| compound | symmetry | system | theory | remark | result |
|---|---|---|---|---|---|
| intermetallic BaPtIn3 | P4/nmm | (1 0 0) face, thickness t = 4.8 Å | hybrid DFT (HSE06) | doubtful: it includes the strain energy of another functional's geometry | surface energy 0.66 J/m² |
| titanium tantalum niobium carbide TiTa4NbC6 | Pmm2 | - | optB88-vdW | - | density of states within about 0.4 eV of the Fermi level 0.326 states/eV per atom |
| Ag12CuAu | Cmmm | - | EAM (force field) | - | bulk modulus 108 GPa |
| orthorhombic W2C | - | substitutional silicon impurity at the carbon site (SiC), 1/8 substitution | HISS | - | density of states within about 0.4 eV of the Fermi level 0.347 states/eV per atom |